When PdCu2Al3 in P4/mmm is calculated with revTPSS (remark: doubtful: it includes the strain energy of another functional's geometry), the formation energy is -0.4 eV per atom.